DFT results

Sr2Pd2Sb [C2/c] was studied in r²SCAN+rVV10, where its width of the central 80% of the occupied Pd d states equals 2.25 eV.

potassium zinc arsenide (KZnAs) [P-6m2] was studied in r²SCAN+rVV10, where its D<sub>calc</sub> equals 3.84 g/cm³ and its cohesion energy equals 2.47 eV/atom.

Li2OsVO6 [Pnn2] was studied in r²SCAN+U, where its D<sub>calc</sub> equals 5.78 g/cm³.

Within r²SCAN+U, rubidium manganese fluoride (Rb<sub>4</sub>Mn<sub>3</sub>F<sub>12</sub>) [Cmmm] (remark: the magnetic order is undecided) is found to have a maximum local magnetic moment of 4.20 μB.

Within r2SCAN, (H<sub>3</sub>O)H<sub>2</sub>SO<sub>4</sub>(HSO<sub>4</sub>)·H<sub>2</sub>O [P1] (non-spin-polarized) is found to have a heat of formation of -1.16 eV/atom.

Within r2SCAN, K<sub>3</sub>Mn(CO<sub>3</sub>)As [P2<sub>1</sub>] is found to have a net spin moment of 0.00 μ_B/atom.

Within r2SCAN, ordered Hg<sub>0.4</sub>Cd<sub>0.6</sub>O [Cmcm] is found to have a heat of formation of -0.91 eV/atom.

copper niobate (CuNb<sub>2</sub>O<sub>6</sub>) [P2<sub>1</sub>/c] was studied in r2SCAN, where its computed smallest direct gap equals 0.93 eV.

Within r2SCAN, nickel zinc gallium phosphide (Ni<sub>4</sub>ZnGaP<sub>2</sub>) [Pm] (non-spin-polarized) is found to have a heat of formation of -0.41 eV/atom.

Yb2Ni12P7 [P-6] was studied in r2SCAN, where its heat of formation equals -0.78 eV/atom.

Within r2SCAN, vanadium nickel antimonide (V<sub>2</sub>NiSb<sub>6</sub>) [I4/m] is found to have a net spin moment of 0.00 μ_B/atom.

rubidium manganese chloride (Rb<sub>2</sub>MnCl<sub>5</sub>) [Cmc2<sub>1</sub>] was studied in r²SCAN+U, where its computed band gap equals 0.78 eV.

β-strontium cyanamide [R-3m] was studied in HSE06, where its computed band gap equals 4.43 eV.

CsBaSb [F-43m] was studied in HSE06, where its computed smallest direct gap equals 1.72 eV.

Within HSE06, Ca2GeSiN4 [Cm] is found to have a computed band gap of 3.65 eV.

Li2MoTcO6 [R3] was studied in r²SCAN+U, where its computed smallest direct gap equals 0.84 eV.